Calculations on the aqueous reaction H3PO4 + SiF2(OH)(CH2SiH3) → SiH3(CH3) + SiF2(OH)(OP(O)(OH)2) (undissociated molecules at 1 mol/L in pure water, no explicit solvent) with r2SCAN-D4/SMD//B3LYP-D4 (remark: checked against only a few measurements) yield a change in Gibbs energy on reaction at 25 °C of -71.5 kJ mol⁻¹.
Calculations on the reaction of H3PO4 with SiH2(OH)(GeH3) in water to give H2O and P(O)(OH)2(OSiH2GeH3) (undissociated molecules at 1 mol/L in pure water, no explicit solvent) with r2SCAN-D4/SMD//B3LYP-D4 (remark: checked against only a few measurements) yield a change in Gibbs energy on reaction at 25 °C of 6.8 kJ mol⁻¹.
With LC-ωPBE-D3(BJ)/SMD//B3LYP-D4, we obtain for the aqueous-phase reaction between HCl and Zr(OH)3(OZrF2(OH)) producing ZrF2Cl(OH) and Zr(OH)4 (undissociated molecules at 1 mol/L in pure water, no explicit solvent) (remark: checked against only a few measurements) a change in Gibbs energy on reaction at 25 °C of -17.4 kJ mol⁻¹.
Calculations on the reaction of Si(CH3)3(NHSiF3) with H2O in water to give Si(CH3)3(NH2) and SiF3(OH) (undissociated molecules at 1 mol/L in pure water, no explicit solvent) with ωB97M-V/SMD//B3LYP-D4 (remark: checked against only a few measurements) yield a change in Gibbs energy on reaction at 25 °C of -18.8 kJ mol⁻¹ and an electronic reaction energy of -0.5 kJ mol⁻¹.
With LC-ωPBE-D3(BJ)/SMD//B3LYP-D4, we obtain for the aqueous reaction SiH2(CH3)2 + H2O2 → SiH(OH)(CH3)2 + H2O (undissociated molecules at 1 mol/L in pure water, no explicit solvent) (remark: checked against only a few measurements) a change in Gibbs energy on reaction at 25 °C of -430.9 kJ mol⁻¹.
With LC-ωPBE-D3(BJ)/SMD//B3LYP-D4, we obtain for the reaction of HF with Ge(GeH3)(OGeH3)3 in water to give GeF(OGeH3)3 and GeH4 (undissociated molecules at 1 mol/L in pure water, no explicit solvent) (remark: checked against only a few measurements; the continuum hydrates HF too weakly) a change in Gibbs energy on reaction at 25 °C of -35.8 kJ mol⁻¹.
With DLPNO-CCSD(T)/CBS//B3LYP-D4 plus ωB97M-V/SMD solvation, we obtain for the reaction of S(O)2(OH)(OOH) with SiH3(GeH3) in water to give H2SO4 and SiH2(OH)(GeH3) (undissociated molecules at 1 mol/L in pure water, no explicit solvent) (remark: checked against only a few measurements) a change in Gibbs energy on reaction at 25 °C of -438.9 kJ mol⁻¹.
With LC-ωPBE-D3(BJ)/SMD//B3LYP-D4, we obtain for the reaction of Si(NH2)3(NHSiH3) with H2O2 in water to give NH3 and Si(NH2)2(OOH)(NHSiH3) (undissociated molecules at 1 mol/L in pure water, no explicit solvent) (remark: checked against only a few measurements) a change in Gibbs energy on reaction at 25 °C of -32.1 kJ mol⁻¹.
With ωB97M-V/C-PCM//B3LYP-D4, we obtain for the reaction of HF with Si(OH)2(OSiH3)(CH2NH2) in water to give SiF(OH)2(CH2NH2) and SiH3(OH) (undissociated molecules at 1 mol/L in pure water, no explicit solvent) (remark: checked against only a few measurements) a change in Gibbs energy on reaction at 25 °C of -27.1 kJ mol⁻¹.
Calculations on the aqueous reaction HF + H16Ge10O (SMILES [OH][Ge]12[GeH2][GeH]3[GeH2][GeH]([GeH2][GeH]([GeH2]3)[GeH2]1)[GeH2]2) → H17FGe10O (SMILES [OH][Ge]1([F])[GeH2][GeH]2[GeH2][GeH]([GeH3])[GeH2][GeH]([GeH2]2)[GeH2]1) (undissociated molecules at 1 mol/L in pure water, no explicit solvent) with PBE0-D3(BJ)/SMD//B3LYP-D4 (remark: checked against only a few measurements; the continuum hydrates HF too weakly) yield a change in Gibbs energy on reaction at 25 °C of 2.1 kJ mol⁻¹.
Calculations on the aqueous reaction CH3C(O)OOH + GeF(OH)2(GeH3) → CH3COOH + GeF(OH)2(OGeH3) (undissociated molecules at 1 mol/L in pure water, no explicit solvent) with DLPNO-CCSD(T)/CBS//B3LYP-D4 plus ωB97M-V/SMD solvation (remark: checked against only a few measurements) yield a change in Gibbs energy on reaction at 25 °C of -362.9 kJ mol⁻¹.
With LC-ωPBE-D3(BJ)/SMD//B3LYP-D4, we obtain for the reaction of H2O2 with SiH2(OH)(SiH3) in water to give H2O and SiH(OH)2(SiH3) (undissociated molecules at 1 mol/L in pure water, no explicit solvent) (remark: checked against only a few measurements) a change in Gibbs energy on reaction at 25 °C of -436.2 kJ mol⁻¹.
With ωB97M-V/SMD//B3LYP-D4, we obtain for H2O + Ga(OH)2(NHGaF2(H2O))(H2O) = Ga(OH)2(NH2)(H2O) + GaF2(OH)(H2O) (aqueous, left to right) (undissociated molecules at 1 mol/L in pure water, no explicit solvent) (remark: checked against only a few measurements) a change in Gibbs energy on reaction at 25 °C of -3.0 kJ mol⁻¹ and an electronic reaction energy of 23.9 kJ mol⁻¹.
With ωB97M-V/SMD//B3LYP-D4, we obtain for the aqueous reaction HF + Si(OH)3(Ge(SiH3)3) → SiF(OH)3 + GeH(SiH3)3 (undissociated molecules at 1 mol/L in pure water, no explicit solvent) (remark: checked against only a few measurements; the continuum hydrates HF too weakly) a change in Gibbs energy on reaction at 25 °C of -133.4 kJ mol⁻¹ and an electronic reaction energy of -118.1 kJ mol⁻¹.
Calculations on the aqueous reaction H2O + Cd(OH)(SeH)(H2O)2 → Cd(OH)2(H2O)2 + SeH2 (undissociated molecules at 1 mol/L in pure water, no explicit solvent) with LC-ωPBE-D3(BJ)/SMD//B3LYP-D4 (remark: checked against only a few measurements) yield a change in Gibbs energy on reaction at 25 °C of 86.3 kJ mol⁻¹.
With LC-ωPBE-D3(BJ)/SMD//B3LYP-D4, we obtain for the reaction of H2O2 with Sn(OH)(OSnOH) in water to give Sn(OH)(OOH) and Sn(OH)2 (undissociated molecules at 1 mol/L in pure water, no explicit solvent) (remark: checked against only a few measurements) a change in Gibbs energy on reaction at 25 °C of 0.8 kJ mol⁻¹.
With ωB97M-V/C-PCM//B3LYP-D4, we obtain for the reaction of H2O with Si(OH)2(CF3)(OSiH3) in water to give SiH3(OH) and Si(OH)3(CF3) (undissociated molecules at 1 mol/L in pure water, no explicit solvent) (remark: checked against only a few measurements) a change in Gibbs energy on reaction at 25 °C of 3.1 kJ mol⁻¹.
With LC-ωPBE-D3(BJ)/SMD//B3LYP-D4, we obtain for the reaction of NH2OH with Si(GeH3)4 in water to give Si(GeH3)3(ONH2) and GeH4 (undissociated molecules at 1 mol/L in pure water, no explicit solvent) (remark: checked against only a few measurements) a change in Gibbs energy on reaction at 25 °C of -21.5 kJ mol⁻¹.
Calculations on the aqueous reaction SiF3(NHCH3) + HF → CH3(NH2) + SiF4 (undissociated molecules at 1 mol/L in pure water, no explicit solvent) with LC-ωPBE-D3(BJ)/SMD//B3LYP-D4 (remark: checked against only a few measurements; the continuum hydrates HF too weakly) yield a change in Gibbs energy on reaction at 25 °C of -43.5 kJ mol⁻¹.
Calculations on the reaction of H2O2 with Si(OH)3(OGeF3) in water to give GeF3(OOH) and Si(OH)4 (undissociated molecules at 1 mol/L in pure water, no explicit solvent) with DLPNO-CCSD(T)/CBS//B3LYP-D4 plus ωB97M-V/SMD solvation (remark: checked against only a few measurements) yield a change in Gibbs energy on reaction at 25 °C of 25.0 kJ mol⁻¹.
With r2SCAN-D4/SMD//B3LYP-D4, we obtain for the reaction of HF with Al(OH)2(NH2)(H2O) in water to give NH3 and AlF(OH)2(H2O) (undissociated molecules at 1 mol/L in pure water, no explicit solvent) (remark: checked against only a few measurements; the continuum hydrates HF too weakly) a change in Gibbs energy on reaction at 25 °C of -31.8 kJ mol⁻¹.
Calculations on the aqueous reaction H2O2 + Si(OH)2(NHSiH3)2 → SiH3(NH2) + Si(OH)2(OOH)(NHSiH3) (undissociated molecules at 1 mol/L in pure water, no explicit solvent) with r2SCAN-D4/SMD//B3LYP-D4 (remark: checked against only a few measurements) yield a change in Gibbs energy on reaction at 25 °C of -18.9 kJ mol⁻¹.
With PBE0-D3(BJ)/SMD//B3LYP-D4, we obtain for the reaction of HF with SiH3(NH2) in water to give SiH2F(NH2) and H2 (undissociated molecules at 1 mol/L in pure water, no explicit solvent) (remark: checked against only a few measurements; the continuum hydrates HF too weakly) a change in Gibbs energy on reaction at 25 °C of -112.2 kJ mol⁻¹.
Calculations on the reaction SiF3(SiH(SiH3)2) + H2O → SiF3(OH) + SiH2(SiH3)2 in aqueous solution (undissociated molecules at 1 mol/L in pure water, no explicit solvent) with DLPNO-CCSD(T)/CBS//B3LYP-D4 plus ωB97M-V/SMD solvation (remark: checked against only a few measurements) yield a change in Gibbs energy on reaction at 25 °C of -112.3 kJ mol⁻¹.